{"formula": "baddeleyite-type hafnium(IV) oxide", "case": "substitutional titanium on the hafnium site complexed with a vacancy on the oxygen sublattice, charge +1, spin 1/2, on the O site with 3 Hf at a mean 2.08 Å, about C1 symmetry, nucleus: Hf with 6 O at 2.00 to 2.21 Å, 3.56 Å from the atom with the most spin", "xc": "DFT-HSE06", "remark": "hardly checked against measurements for such a metal; the isotropic part lacks core polarization", "¹⁷⁷Hf principal hyperfine coupling constant (smallest in magnitude) [MHz]": -3.32, "¹⁷⁷Hf principal hyperfine coupling constant (middle by magnitude) [MHz]": -5.81, "¹⁷⁷Hf principal hyperfine coupling constant (largest in magnitude) [MHz]": -6.06}
{"formula": "hafnon (hafnium(IV) silicate)", "case": "vacancy on the silicon sublattice, charge +1, spin 3/2, about Cs symmetry, nucleus: Hf with 8 O at 2.11 to 2.22 Å, 4.63 Å from the atom with the most spin", "xc": "DFT-HSE06", "remark": "this charge is never the stable one; a lower, rearranged state exists; the state is in doubt; the ground state is unsure; the isotropic part lacks core polarization", "¹⁷⁷Hf principal hyperfine coupling constant (smallest in magnitude) [MHz]": -5.12, "¹⁷⁷Hf principal hyperfine coupling constant (middle by magnitude) [MHz]": -5.32, "¹⁷⁷Hf principal hyperfine coupling constant (largest in magnitude) [MHz]": -6.04}
{"formula": "HfZrO4", "sg": "Pc", "case": "vacancy of Hf next to a vacancy of O, polar orthorhombic phase, Hf and Zr in alternate (001) planes, charge -3, spin 1/2, on the O site with 2 Hf and 1 Zr at a mean 2.11 Å, about C1 symmetry, nucleus: Hf with 7 O at 2.04 to 2.24 Å, 3.4 Å from the atom with the most spin", "xc": "DFT-HSE06", "remark": "hardly checked against measurements for such a metal; the isotropic part lacks core polarization", "¹⁷⁷Hf principal hyperfine coupling constant (smallest in magnitude) [MHz]": 8.94, "¹⁷⁷Hf principal hyperfine coupling constant (middle by magnitude) [MHz]": 9.36, "¹⁷⁷Hf principal hyperfine coupling constant (largest in magnitude) [MHz]": 9.70}